compound	space group	system	method	result
Zr6CO2	P-31m	(10-10) surface, 4.9 Å film	r2SCAN	average distance from each atom to its closest neighbor 2.172 Å; slab thickness between the outermost nuclei 3.058 Å; shortest nearest-neighbor distance 2.135 Å
Pt₅W(010) slab	Cmmm	film thickness 5.9 Å	EAM (force field)	surface energy γ 1.9 J m-2
Ba2IrNiZn6	R-3m	(11-20) surface, 9.9 Å film	PBEsol	E_vac − E_F 3.4 eV
NbCoGe₂	P4/nmm	neutral germanium self-interstitial, 32-atom cell, μ_i = μ_i(pure element)	PBEsol	defect formation energy 4.7 eV